Relaxed structures from a DFT study of one He atom in borosilicate glass with four B to 15 Si (modelled as Si30B8O72)

They can include metastable forms, forms that only their symmetry keeps from distorting, and reference structures, such as a clean host or a free molecule. Many lattices were held, and may come from another functional. Learned potentials proposed many of the starting structures, and made any amorphous part.

A cell of the film with one added He (8 B, 1 He, 72 O and 30 Si atoms), relaxed in r2SCAN+rVV10:
111
Lattice="11.4489 -0.1005 -0.371 -0.1003 11.3766 -0.0489 -0.3715 -0.049 11.5936" pbc="T T T"
O 6.854 5.474 -0.127
O 10.387 7.177 0.126
Si 2.614 10.584 0.096
Si 4.942 8.864 0.346
O 6.937 1.948 0.365
O 0.912 5.404 0.402
O 4.114 7.511 0.694
Si 10.173 8.67 0.723
O 11.272 3.335 0.821
O 4.026 10.123 0.783
B 0.974 4.142 0.924
O 6.415 8.815 0.989
O 2.163 3.549 1.186
O 9.004 4.641 1.282
Si 7.477 5.159 1.326
O 1.703 11.162 1.303
O 4.56 2.625 1.536
Si 6.176 2.485 1.682
O 8.936 8.629 1.751
Si 10.184 3.774 1.937
O 4.111 5.217 1.86
O 0.04 9.235 1.9
Si 3.5 3.73 2.058
O 6.684 3.973 2.066
O 7.379 6.551 2.125
Si 3.791 6.772 2.083
Si 7.444 8.168 2.073
O 11.044 0.244 2.333
Si 0.665 10.629 2.428
O 2.256 6.997 2.544
O 9.728 2.455 2.751
O 6.47 1.464 2.904
O 10.96 4.772 2.942
O 4.727 7.404 3.235
Si 10.567 1.264 3.484
O 6.998 8.718 3.517
O 3.144 3.576 3.636
B 10.678 5.833 3.738
O -0.042 7.076 3.917
O 1.35 10.353 3.874
Si 1.579 7.01 4.014
Si 5.512 8.489 4.125
O 4.755 9.911 4.124
Si 6.051 1.571 4.461
O 9.602 0.565 4.572
O 0.411 1.919 4.667
O 4.67 0.8 4.804
O 5.889 3.13 4.827
O 1.97 5.666 4.806
O 9.789 5.744 4.776
O 2 8.314 4.863
B 1.223 9.448 4.898
Si 2.848 4.338 5.04
B 4.316 10.856 4.998
O 7.191 0.971 5.419
O 5.685 7.887 5.59
Si 8.734 1.101 5.83
O 4.197 4.813 5.794
O 0.345 9.655 5.929
O 2.1 3.326 6.035
Si 1.201 1.997 6.083
Si 5.545 3.998 6.136
O 3.687 10.478 6.157
O 2.149 0.739 6.334
O 9.174 2.614 6.254
Si 10.282 5.822 6.325
O 6.722 5.062 6.395
O 11.061 4.456 6.693
Si 11.133 8.701 6.784
O -0.211 7.204 6.886
O 9.563 9.071 6.931
B 2.849 11.239 6.931
O 6.947 9.757 7.005
O 8.964 0.191 7.137
Si 6.064 8.398 7.055
Si 10.441 3.046 7.2
O 0.169 2.061 7.338
O 9.043 5.84 7.337
O 5.348 3.019 7.413
Si 8.45 10.08 7.546
Si 7.474 5.811 7.602
O 7.023 7.334 7.782
O 4.679 8.44 7.858
O 2.786 11.029 8.287
O 0.486 9.133 8.52
O 9.976 3.077 8.737
Si 5.223 2.513 8.944
O 7.131 5.053 8.984
O 3.918 1.608 9.116
O 8.436 10.003 9.146
He 2.037 4.402 9.184
O 2.592 7.647 9.233
Si 4.193 7.798 9.242
B 3.156 0.507 9.371
O 6.565 1.682 9.351
O 4.874 6.359 9.539
Si 1.192 8.294 9.716
B 9.443 3.704 9.834
O 5.069 3.783 9.945
Si 5.871 5.184 10.007
O 0.183 7.08 10.084
O 9.848 4.974 10.166
O 4.707 8.87 10.34
B 8.724 10.509 10.375
O 2.674 0.287 10.63
O 8.519 3.015 10.582
Si 7.531 1.726 10.662
O 8.383 0.364 10.822
Si 10.847 6.079 10.801
O 1.477 9.282 10.975
O 9.485 9.743 11.205

A cell of the film with one added He (8 B, 1 He, 72 O and 30 Si atoms), relaxed in r2SCAN+rVV10:
111
Lattice="11.4489 -0.1005 -0.371 -0.1003 11.3766 -0.0489 -0.3715 -0.049 11.5936" pbc="T T T"
O 6.852 5.476 -0.115
O 10.38 7.177 0.132
Si 2.623 10.587 0.105
O 6.94 1.958 0.375
O 0.912 5.413 0.411
Si 4.946 8.863 0.353
O 4.119 7.51 0.7
Si 10.173 8.671 0.727
O 11.276 3.342 0.828
O 4.031 10.121 0.796
B 0.976 4.151 0.931
O 6.421 8.815 0.993
O 2.167 3.56 1.192
O 9.006 4.646 1.287
Si 7.479 5.164 1.337
O 1.709 11.164 1.311
O 4.563 2.634 1.54
Si 6.178 2.492 1.691
O 8.94 8.635 1.761
Si 10.185 3.777 1.942
O 4.115 5.223 1.88
O 0.044 9.235 1.897
Si 3.502 3.736 2.067
O 6.689 3.978 2.079
O 7.385 6.556 2.136
Si 3.795 6.779 2.094
Si 7.448 8.172 2.081
O 11.044 0.242 2.333
Si 0.667 10.628 2.43
O 2.259 7.006 2.553
O 9.727 2.453 2.748
O 6.467 1.467 2.911
O 10.957 4.769 2.956
O 4.73 7.418 3.242
Si 10.564 1.262 3.483
O 7.001 8.728 3.524
O 3.144 3.573 3.643
B 10.675 5.836 3.744
O -0.041 7.076 3.919
O 1.347 10.35 3.878
Si 1.58 7.012 4.021
Si 5.517 8.498 4.135
O 4.76 9.92 4.142
Si 6.048 1.574 4.468
O 9.595 0.563 4.567
O 0.407 1.916 4.668
O 4.664 0.811 4.812
O 5.898 3.134 4.836
O 1.973 5.666 4.811
O 9.782 5.756 4.778
O 1.996 8.314 4.876
B 1.217 9.448 4.905
Si 2.847 4.336 5.047
B 4.316 10.866 5.012
O 7.186 0.964 5.423
O 5.692 7.89 5.597
Si 8.73 1.1 5.827
O 4.195 4.808 5.804
O 0.337 9.658 5.934
O 2.094 3.325 6.038
Si 1.194 1.996 6.086
Si 5.548 4 6.145
O 9.168 2.615 6.244
O 3.691 10.488 6.173
O 2.14 0.737 6.342
Si 10.277 5.828 6.328
O 6.717 5.072 6.407
O 11.055 4.459 6.688
Si 11.132 8.704 6.792
O -0.213 7.207 6.892
O 9.562 9.073 6.948
B 2.844 11.244 6.943
O 6.947 9.762 7.012
O 8.968 0.194 7.136
Si 6.065 8.403 7.064
Si 10.43 3.05 7.194
O 0.159 2.064 7.338
O 9.042 5.845 7.343
O 5.358 3.019 7.421
Si 7.473 5.817 7.613
Si 8.449 10.087 7.554
O 7.024 7.341 7.796
O 4.679 8.442 7.864
O 2.777 11.035 8.3
O 0.491 9.136 8.524
O 9.957 3.084 8.727
Si 5.232 2.514 8.952
O 7.136 5.059 8.996
O 3.927 1.607 9.119
O 2.594 7.647 9.241
Si 4.194 7.799 9.25
O 8.428 10.022 9.153
B 3.162 0.51 9.382
O 6.573 1.685 9.361
O 4.877 6.362 9.547
Si 1.195 8.299 9.723
B 9.443 3.708 9.835
He -0.251 0.546 10.038
O 5.073 3.785 9.952
Si 5.873 5.188 10.017
O 0.183 7.09 10.095
O 9.856 4.975 10.167
O 4.707 8.873 10.347
B 8.719 10.514 10.386
O 2.692 0.293 10.644
O 8.527 3.017 10.592
Si 7.536 1.73 10.674
O 8.383 0.367 10.844
Si 10.847 6.083 10.807
O 1.484 9.29 10.978
O 9.482 9.739 11.206

A cell of the film with one added He (8 B, 1 He, 72 O and 30 Si atoms), relaxed in r2SCAN+rVV10:
111
Lattice="11.4489 -0.1005 -0.371 -0.1003 11.3766 -0.0489 -0.3715 -0.049 11.5936" pbc="T T T"
O 9.823 9.795 -0.358
O 6.851 5.474 -0.126
O 10.396 7.179 0.12
Si 2.62 10.579 0.1
O 6.93 1.936 0.364
O 0.912 5.399 0.395
Si 4.949 8.859 0.351
O 4.122 7.505 0.695
Si 10.169 8.663 0.733
O 11.259 3.338 0.818
O 4.03 10.117 0.791
B 0.965 4.14 0.924
O 6.424 8.807 0.991
O 2.151 3.545 1.196
O 8.993 4.638 1.29
Si 7.464 5.152 1.33
O 1.708 11.158 1.305
O 4.547 2.622 1.523
Si 6.161 2.476 1.676
O 8.944 8.581 1.772
Si 10.178 3.775 1.94
O 4.103 5.214 1.865
O 0.035 9.239 1.904
He 8.156 11.173 1.852
Si 3.492 3.726 2.059
O 6.671 3.962 2.061
O 7.353 6.536 2.139
Si 3.789 6.77 2.084
Si 7.44 8.151 2.082
O 11.059 0.252 2.341
Si 0.67 10.629 2.431
O 2.251 6.998 2.539
O 9.73 2.456 2.76
O 6.443 1.462 2.904
O 10.957 4.777 2.939
O 4.718 7.406 3.24
Si 10.575 1.269 3.492
O 6.993 8.716 3.521
O 3.147 3.567 3.639
B 10.676 5.836 3.739
O -0.043 7.078 3.919
O 1.359 10.349 3.874
Si 1.578 7.008 4.01
Si 5.507 8.49 4.128
O 4.755 9.915 4.128
Si 6.045 1.571 4.465
O 9.612 0.564 4.579
O 0.416 1.929 4.676
O 4.668 0.801 4.822
O 5.89 3.13 4.831
O 1.967 5.66 4.797
O 9.791 5.744 4.778
O 2.006 8.308 4.862
B 1.233 9.444 4.899
Si 2.85 4.337 5.039
B 4.311 10.855 5.005
O 7.196 0.97 5.41
O 5.682 7.89 5.594
Si 8.736 1.102 5.831
O 4.199 4.822 5.785
O 0.358 9.655 5.932
O 2.108 3.33 6.043
Si 1.205 2.004 6.093
Si 5.544 4.003 6.135
O 3.674 10.47 6.156
O 2.15 0.744 6.347
O 9.175 2.615 6.254
Si 10.283 5.824 6.328
O 6.723 5.065 6.396
O 11.061 4.459 6.699
Si 11.138 8.702 6.783
O -0.209 7.205 6.887
O 9.568 9.077 6.919
B 2.846 11.237 6.937
O 6.952 9.758 7.009
O 8.961 0.195 7.142
Si 6.066 8.402 7.057
Si 10.438 3.049 7.205
O 0.171 2.066 7.346
O 9.044 5.844 7.339
O 5.337 3.029 7.414
Si 8.457 10.08 7.546
Si 7.474 5.812 7.604
O 7.024 7.336 7.784
O 4.683 8.45 7.862
O 2.79 11.024 8.293
O 0.484 9.135 8.523
O 9.968 3.078 8.739
Si 5.212 2.52 8.943
O 7.129 5.053 8.985
O 3.905 1.615 9.114
O 8.46 9.986 9.145
O 2.596 7.652 9.231
Si 4.196 7.803 9.244
O 6.552 1.687 9.347
B 3.156 0.507 9.375
O 4.877 6.364 9.538
Si 1.194 8.294 9.716
B 9.434 3.707 9.835
O 5.062 3.789 9.947
Si 5.869 5.187 10.008
O 0.188 7.075 10.078
O 9.842 4.976 10.167
O 4.711 8.872 10.345
B 8.719 10.505 10.375
O 2.683 0.283 10.635
O 8.506 3.02 10.582
Si 7.521 1.727 10.655
O 8.379 0.369 10.795
Si 10.849 6.077 10.795
O 1.479 9.279 10.977

A cell of the film with one added He (8 B, 1 He, 72 O and 30 Si atoms), relaxed in r2SCAN+rVV10:
111
Lattice="11.4489 -0.1005 -0.371 -0.1003 11.3766 -0.0489 -0.3715 -0.049 11.5936" pbc="T T T"
O 6.837 5.439 -0.124
O 10.406 7.18 0.138
Si 2.608 10.586 0.096
O 6.936 1.952 0.366
O 0.921 5.398 0.395
Si 4.936 8.868 0.354
O 4.112 7.512 0.698
Si 10.179 8.672 0.729
O 11.269 3.339 0.822
O 4.017 10.125 0.788
B 0.975 4.139 0.925
O 6.406 8.826 1.004
O 2.162 3.543 1.193
O 9 4.643 1.283
Si 7.47 5.151 1.329
O 1.697 11.168 1.301
O 4.561 2.623 1.541
Si 6.177 2.48 1.687
O 8.933 8.625 1.748
Si 10.183 3.779 1.938
O 4.11 5.215 1.86
O 0.039 9.24 1.915
Si 3.499 3.728 2.062
O 6.688 3.965 2.081
O 7.37 6.55 2.113
Si 3.789 6.769 2.085
Si 7.44 8.167 2.074
O 11.046 0.253 2.337
Si 0.666 10.637 2.433
O 2.253 6.993 2.546
O 9.727 2.462 2.755
O 6.47 1.452 2.903
O 10.96 4.778 2.94
O 4.725 7.399 3.239
Si 10.568 1.272 3.488
O 7 8.708 3.525
O 3.143 3.577 3.64
B 10.678 5.836 3.741
O -0.041 7.078 3.925
O 1.355 10.363 3.878
Si 1.58 7.011 4.017
Si 5.511 8.487 4.125
O 4.755 9.91 4.118
Si 6.051 1.565 4.459
O 9.603 0.57 4.574
O 0.411 1.927 4.672
O 4.67 0.797 4.806
O 5.888 3.126 4.818
O 1.974 5.67 4.812
O 9.789 5.743 4.778
O 2.004 8.318 4.859
B 1.227 9.452 4.898
Si 2.85 4.34 5.044
B 4.313 10.853 4.995
O 7.192 0.971 5.42
O 5.675 7.893 5.593
Si 8.734 1.105 5.832
O 4.202 4.81 5.796
O 0.349 9.656 5.93
O 2.102 3.33 6.041
Si 1.202 2.001 6.088
Si 5.549 3.989 6.131
O 3.679 10.472 6.15
O 2.151 0.743 6.337
O 9.174 2.617 6.257
Si 10.283 5.822 6.327
O 6.728 5.05 6.393
O 11.065 4.458 6.694
Si 11.135 8.702 6.784
O -0.212 7.205 6.887
O 9.565 9.074 6.928
B 2.845 11.235 6.928
O 6.951 9.756 7.013
O 8.966 0.194 7.138
Si 6.064 8.399 7.057
Si 10.441 3.049 7.204
O 0.17 2.063 7.343
O 9.045 5.836 7.341
O 5.354 3.002 7.402
Si 8.455 10.084 7.548
Si 7.474 5.804 7.6
O 7.023 7.327 7.77
O 4.684 8.445 7.867
O 2.78 11.017 8.283
O 0.485 9.133 8.521
O 9.978 3.085 8.74
Si 5.224 2.502 8.935
O 7.127 5.052 8.985
O 3.924 1.59 9.106
O 8.454 10.012 9.147
O 2.593 7.651 9.237
Si 4.194 7.8 9.25
B 3.155 0.496 9.366
O 6.569 1.682 9.352
O 4.876 6.362 9.547
Si 1.19 8.294 9.717
B 9.443 3.709 9.839
O 5.054 3.778 9.925
Si 5.862 5.175 10.004
O 0.183 7.079 10.083
O 9.844 4.98 10.175
O 4.707 8.873 10.348
He 7.569 7.722 10.436
B 8.734 10.513 10.379
O 2.671 0.283 10.625
O 8.52 3.016 10.585
Si 7.532 1.726 10.665
O 8.385 0.365 10.829
Si 10.853 6.079 10.804
O 1.47 9.282 10.978
O 9.494 9.745 11.209

A cell of the film with one added He (8 B, 1 He, 72 O and 30 Si atoms), relaxed in r2SCAN+rVV10:
111
Lattice="11.4489 -0.1005 -0.371 -0.1003 11.3766 -0.0489 -0.3715 -0.049 11.5936" pbc="T T T"
O 9.855 9.791 -0.362
O 6.859 5.473 -0.102
Si 2.629 10.592 0.123
O 10.403 7.182 0.161
O 6.943 1.968 0.388
O 0.92 5.4 0.434
Si 4.957 8.874 0.371
O 4.13 7.52 0.715
Si 10.183 8.677 0.753
O 4.04 10.13 0.812
O 11.271 3.334 0.852
B 0.975 4.138 0.958
O 6.43 8.826 1.014
O 2.162 3.541 1.225
O 9.006 4.644 1.307
O 1.72 11.172 1.33
Si 7.481 5.165 1.353
O 4.566 2.634 1.559
Si 6.182 2.496 1.707
O 8.949 8.631 1.785
O 4.105 5.225 1.875
O 0.048 9.253 1.926
Si 10.187 3.782 1.967
Si 3.504 3.735 2.085
O 6.688 3.983 2.099
O 7.386 6.559 2.148
Si 3.798 6.781 2.103
Si 7.454 8.175 2.1
O 11.063 0.268 2.353
Si 0.678 10.646 2.453
O 2.263 7.018 2.563
O 9.732 2.47 2.792
O 6.478 1.469 2.923
O 10.968 4.788 2.96
O 4.736 7.404 3.258
Si 10.583 1.279 3.513
O 7.004 8.724 3.545
O 3.161 3.585 3.665
B 10.687 5.847 3.76
O -0.03 7.088 3.942
O 1.354 10.369 3.903
Si 1.591 7.025 4.035
Si 5.518 8.493 4.148
O 4.757 9.913 4.144
Si 6.064 1.575 4.481
O 9.625 0.566 4.599
O 0.425 1.937 4.696
O 4.684 0.804 4.824
O 5.901 3.133 4.848
O 1.989 5.681 4.824
O 9.797 5.756 4.796
O 2.011 8.328 4.886
B 1.233 9.462 4.926
B 4.323 10.861 5.018
Si 2.864 4.352 5.065
O 7.208 0.975 5.433
O 5.688 7.893 5.614
O 4.215 4.824 5.818
Si 8.749 1.105 5.851
O 0.362 9.668 5.964
Si 1.216 2.015 6.111
O 2.113 3.346 6.063
Si 5.56 4.002 6.157
O 3.692 10.485 6.176
O 9.19 2.619 6.271
Si 10.291 5.833 6.346
O 2.168 0.759 6.36
O 6.739 5.064 6.419
O 11.071 4.467 6.71
O -0.2 7.214 6.908
O 9.576 9.081 6.96
O 6.96 9.761 7.025
B 2.86 11.249 6.954
Si 6.073 8.405 7.077
O 8.973 0.199 7.162
Si 10.451 3.057 7.221
Si -0.303 8.81 7.185
O 0.185 2.075 7.368
O 5.361 3.021 7.432
O 9.055 5.851 7.361
Si 7.486 5.817 7.626
Si 8.46 10.088 7.572
O 7.03 7.339 7.803
O 4.69 8.452 7.883
O 2.796 11.033 8.308
O 0.495 9.135 8.553
O 9.98 3.094 8.754
Si 5.235 2.518 8.964
O 7.144 5.06 9.009
O 3.933 1.609 9.135
O 8.442 10.014 9.171
O 2.606 7.657 9.262
Si 4.206 7.809 9.269
B 3.17 0.509 9.393
O 6.578 1.693 9.374
O 4.889 6.37 9.564
Si 1.204 8.299 9.749
B 9.453 3.713 9.859
O 5.074 3.792 9.96
Si 5.88 5.191 10.029
O 0.2 7.083 10.121
O 9.858 4.981 10.198
He -0.268 0.815 10.424
O 4.722 8.882 10.365
B 8.722 10.512 10.405
O 8.536 3.015 10.608
O 2.693 0.289 10.652
Si 7.539 1.733 10.689
Si 10.859 6.081 10.835
O 8.374 0.362 10.858
O 1.489 9.288 11.007

A cell of the film with one added He (8 B, 1 He, 72 O and 30 Si atoms), relaxed in r2SCAN+rVV10:
111
Lattice="11.4489 -0.1005 -0.371 -0.1003 11.3766 -0.0489 -0.3715 -0.049 11.5936" pbc="T T T"
O 6.843 5.46 -0.138
O 10.366 7.171 0.092
Si 2.574 10.6 0.055
Si 4.897 8.896 0.329
O 6.927 1.955 0.365
O 0.907 5.414 0.375
O 4.041 7.566 0.69
Si 10.147 8.664 0.683
O 3.996 10.173 0.745
O 11.265 3.348 0.801
B 0.968 4.157 0.91
O 6.366 8.828 0.979
O 2.156 3.569 1.191
O 9 4.661 1.273
Si 7.467 5.164 1.318
O 1.639 11.151 1.251
O 4.554 2.649 1.535
Si 6.168 2.493 1.682
O 8.896 8.636 1.693
O 4.13 5.249 1.784
Si 10.179 3.785 1.92
O 0.001 9.222 1.883
Si 3.506 3.775 2.037
Si 7.411 8.177 2.044
O 6.69 3.976 2.071
O 7.351 6.561 2.103
Si 3.772 6.787 2.068
O 11.015 0.247 2.31
Si 0.623 10.622 2.396
O 2.242 6.945 2.57
O 9.714 2.465 2.729
O 6.451 1.468 2.903
O 10.964 4.773 2.927
He 2.669 1.21 3.195
O 4.712 7.418 3.217
Si 10.551 1.273 3.463
O 6.989 8.725 3.497
O 3.161 3.682 3.62
B 10.674 5.821 3.739
O 1.315 10.348 3.838
O -0.059 7.073 3.927
Si 1.562 7.007 4.036
Si 5.506 8.495 4.109
O 4.754 9.92 4.116
Si 6.044 1.585 4.462
O 9.592 0.576 4.556
O 0.395 1.932 4.643
O 4.678 0.802 4.83
O 5.86 3.145 4.815
O 9.792 5.707 4.779
O 1.939 5.686 4.875
O 1.986 8.331 4.85
B 1.191 9.454 4.87
B 4.32 10.856 5.003
Si 2.846 4.369 5.053
O 7.193 1.005 5.418
O 5.677 7.883 5.57
Si 8.738 1.115 5.821
O 4.19 4.834 5.823
O 0.306 9.658 5.897
O 2.116 3.306 6.007
Si 1.197 1.992 6.053
Si 5.538 4.006 6.135
O 9.19 2.622 6.248
O 3.681 10.467 6.151
O 2.132 0.718 6.282
Si 10.284 5.812 6.328
O 6.725 5.061 6.385
O 11.076 4.46 6.717
Si 11.113 8.703 6.761
O -0.225 7.207 6.869
O 9.544 9.068 6.925
B 2.829 11.234 6.905
Si 6.058 8.396 7.035
O 6.933 9.76 6.974
O 8.963 0.191 7.119
Si 10.454 3.041 7.203
O 0.182 2.058 7.322
O 9.042 5.832 7.336
O 5.353 3.014 7.403
Si 8.432 10.085 7.527
Si 7.472 5.812 7.594
O 7.025 7.338 7.763
O 4.677 8.434 7.843
O 2.749 11.042 8.262
O 0.479 9.136 8.488
O 9.983 3.049 8.738
Si 5.214 2.51 8.933
O 7.119 5.057 8.974
O 3.907 1.605 9.093
O 8.393 10.022 9.126
O 2.578 7.638 9.199
Si 4.178 7.797 9.226
B 3.121 0.52 9.343
O 6.552 1.68 9.351
O 4.865 6.365 9.539
Si 1.179 8.29 9.681
B 9.444 3.689 9.825
O 5.052 3.784 9.928
Si 5.858 5.183 9.996
O 9.844 4.964 10.143
O 0.166 7.08 10.052
O 4.672 8.88 10.323
B 8.707 10.514 10.353
O 2.615 0.314 10.594
O 8.513 3.01 10.575
Si 7.519 1.725 10.661
O 8.366 0.36 10.825
Si 10.836 6.076 10.771
O 1.468 9.28 10.936
O 9.485 9.737 11.158
